DFT results

At the LAK ΔSCF on r2SCAN geometries level, an O atom (of a hydroxyl; neighbours Ga at 1.90 Å (which has 4 O), Ga at 2.05 Å (5 O); H at 0.984 Å; 0.98 Å from the defect) at interstitial H (charge +1; as a hydroxyl; nearest metals Ga at 2.4 Å, Ga at 2.4 Å, Ga at 2.8 Å, Zn at 3.0 Å and Ga at 3.1 Å) in amorphous In-Ga-Zn oxide (In:Ga:Zn = 1:4:1) (remark: a learned potential made the glass; without the cell's charged background, about 0.2 eV higher per unit of positive charge) shows a core-level O 1s binding-energy shift (relative to its element's mean in the defect-free film) of 1.91 eV.
According to HSE06 on r2SCAN geometries, an O atom (bonded to 3 Ga at 1.82 to 1.88 Å) in amorphous GaZnO_x (Ga/Zn = 5/1) (quenched structure 7, no defects) (remark: such values missed their lab check; a learned potential made the glass) has a quadrupole coupling C_Q of ¹⁷O of 5.60 MHz.
At the DFT (LDA) level, (Al, Mo) co-doped monoclinic HfO2 (P21/c) with 12.5% Al and 6.25% Mo on the cation sites (0 GPa, Hf26Al4Mo2O64 quasirandom supercell, single configuration) (remark: not checked against measurements) shows a shortest edge of the pseudocubic cell of 5.004 Å, a middle edge of the pseudocubic cell of 5.058 Å and a longest edge of the pseudocubic cell of 5.222 Å.
According to DFT-r2SCAN, Nb at the Sr position (NbSr) in cubic TiSrO3 (space group #221) has a distance from the Nb atom to its nearest neighbour, O (charge +3) of 1.96 Å, a displacement of the Nb atom from the lattice site (charge +3) of 0.59 Å, a distance from the Nb atom to its nearest neighbour, O (charge +2) of 2.04 Å and a displacement of the Nb atom from the lattice site (charge +2) of 0.84 Å.
According to DFT-r2SCAN, vacancy-trapped fluorine in Re (space group #194) (nearest neighbors of F: 3 Re) has a vibrational energy ħω of F in the fixed host (lowest of three modes) of 40 meV, a vibrational energy ħω of F in the fixed host (middle of three modes) of 40 meV and a vibrational energy ħω of F in the fixed host (highest of three modes) of 45 meV.
At the DFT-r2SCAN level, Si diffusion along the Σ7 (21-30)[0001] symmetric tilt grain boundary in hcp Ru (remark: this method missed its lab check; may depend on the cell's width) shows a migration barrier of the Si interstitial or interstitialcy (along [4-510]) of 3.48 eV.
At the PBEsol + non-self-consistent spin-orbit coupling on rescaled r2SCAN geometries level, a suspended (10-10)-oriented film, 0.44 nm in thickness, of Al3Pt2 (space group #164) (thickness 4 atomic layers, two Al-terminated surfaces, T = 300 K, I ∥ [0001]) (remark: not checked against measurements; very sensitive to the Fermi level) shows a ballistic conductance per width of 0.657 G₀/nm, a ballistic conductance per cross-sectional area of 0.117 ×10¹⁵ S/m², a ratio to the bulk's ballistic conductance per area of 0.383 and a ratio to the bulk's conductivity (at the same constant relaxation time) of 0.203.
According to LAK on r2SCAN geometries, an O atom (bonded to 3 Ga; 2.84 Å from the defect) at an O vacancy holding one H (charge +1; as H on metal; the missing O was bonded to 3 Ga; nearest metals Ga at 1.9 Å, Ga at 2.2 Å, Ga at 2.2 Å, Ga at 3.2 Å and Ga at 3.4 Å) in Ga2O3 with an amorphous structure (remark: such values missed their lab check; a learned potential made the glass; the sign means little, as η is near 1) has a quadrupole coupling C_Q of ¹⁷O of 4.37 MHz.